First-principles data

Formula, Symmetry, System, Theory, "Near-Fermi-level density of states (DOS, window half-width ≈ 0.4 eV) [states/eV per atom]"
Ba2SrMg, P4mm, "neutral Ba vacancy (12-fold site), 32-atom cell", mBEEF, 1.277